Calculated properties

BaCuSeF (P4/nmm) | r2SCAN+D3(BJ) | volume 20.1 Å³ per atom
NiPdSn₂ (#11) | HSE06 | volume 17.5 Å³ per atom